- amorphous SiO2 with 1.4 free OH per nm², etch step (*O)3Si(OH) + HF(g) + HF(g) → (*O)3SiF + HF(g) + H2O(g) (HF replacing OH, with a second HF as the proton's relay), at the Si that starts bonded to O at 1.62, O at 1.64, O at 1.64 and O at 1.66 Å, whose 1.62 Å bond breaks, 1.45 nm² cell: RPBE//r2SCAN+rVV10 (remark: not checked against measurements; one patch of a glass that a learned potential made; one site of one small amorphous model; the surface is metastable, as it has a lower form) simultaneous adsorption energy of both reactant molecules (below zero when bound) -0.44 eV
- β-Si3N4(0001) passivated by 6.0 NH2 and 6.0 NH per nm², etch step (*N)2SiF2 + HF(g) + NH3(g) → (*N)SiF3 + *NH + NH3(g) (HF breaking the Si-N back bond, with NH3 as the proton's relay; once the site has reacted with 1 HF; the site also has a dative bond to *NH2), surface unit cell of 1.50 nm²: ωB97M-V//r2SCAN+rVV10 (remark: not checked against measurements) joint adsorption energy of both molecules prior to reaction, with negative values for bound states -1.30 eV, ΔEr from isolated reactants to desorbed products -0.71 eV, reaction energy to the adsorbed products, referenced to the separated reactants, excluding desorption -1.08 eV